When ordered In₀.₂₅Ga₀.₂₅Al₀.₅Sb₀.₇₅As₀.₂₅ [Cm, monoclinic] is calculated with LDA, the harmonic mean of the directional hole effective masses is 0.105 mₑ.
We ran GGA-PBEsol on K₂TlAsCl₆ [R3, rhombohedral] and found that its harmonic mean of the directional hole effective masses is 0.318 mₑ, its isotropic shear modulus μ (Hill approximation) is 6.53 GPa, its VRH-averaged elastic modulus E is 17.62 GPa, its C11 is 30.96 GPa and its C12 is 18.68 GPa.
When ordered Cs₁.₅Li₁.₅P [R-3m, rhombohedral] is calculated with r2SCAN+D3(BJ)-ATM, the harmonic mean of the directional hole effective masses is 2.162 mₑ.
When CsRbK2OI2 [I4mm] is calculated with rSCAN (remark: doubtful), the harmonic mean of the directional hole effective masses is 2.038 mₑ.
We ran r²SCAN on HgZn₅S₆ [P3m1, trigonal] and found that its harmonic mean of the directional hole effective masses is 0.584 mₑ.
When RbTaN2 [R-3m] is calculated with LDA, the harmonic mean of the directional hole effective masses is 0.336 mₑ.
We ran rSCAN on BaSnZr₂O₆ [Imm2, orthorhombic] and found that its harmonic mean of the directional hole effective masses is 1.032 mₑ.
When Ga₅AlP₄Sb₂ [Pmm2, orthorhombic] is calculated with r²SCAN, the harmonic mean of the directional hole effective masses is 0.245 mₑ.